{"formula": "bare TiN(100) against amorphous Al2O3 terminated by 7.2 OH per nm²", "case": "initial uptake of bis(cyclopentadienyl)dihydridomolybdenum after the inhibitor acetic acid (100 Pa; a full layer wherever it stays), precursor pressure of 10 Pa", "xc": "transition-state theory on optB88-vdW//r²SCAN+rVV10 (no better than guessing on published processes)", "remark": "r2SCAN+rVV10 missed its lab check on sticking probabilities; first steps on ideal surfaces, not a film's selectivity; one patch of a glass that a learned potential made; the limits are for a further step that takes 1 s or no time; the slab has a lower form; this approach missed its lab check on selectivity; uptake on Al2O3 is rough; uptake on TiN(100) is rough", "lower limit of log10 of the uptake rate on TiN(100) over that on Al2O3 at 250 °C": -2.8, "lower limit of log10 of the uptake rate on TiN(100) over that on Al2O3 at 350 °C": -4.6, "upper limit of log10 of the uptake rate on TiN(100) over that on Al2O3 at 250 °C": -0.7, "upper limit of log10 of the uptake rate on TiN(100) over that on Al2O3 at 350 °C": 1.0}